Simulation summary

With PBEsol on r²SCAN+rVV10 geometries, we obtain for a shorted capacitor of polar (Pca21) Hf0.5Zr0.5O2 (111) between Ru(0001) electrodes (6 cation planes thick, ordered alloy, hcp Ru strained to fit the film, abrupt single-domain model, polarization counted from cubic fluorite, polarized from bottom to top, with one added H atom just above cation plane 1 from the bottom (by its place in the cubic fluorite), one per 45 Å², neutral cell) (remark: not checked against measurements) a formation energy of the added H (relative to H2 at 0 K, uncorrected) of 0.39 eV.